First-principles data

r2SCAN+rVV10 on rev-vdW-DF2 geometries predicts that an ordered monolayer of the alkyne C12H5F17 (R-C≡CH → RCC* + ½ H2, R = 1H,1H,2H,2H-perfluorodecyl) on unmodified aluminum (111) (2.9 molecules per nm², 1 per cell) (remark: not checked against measurements) has a φ (uncoated substrate) of 4.13 eV.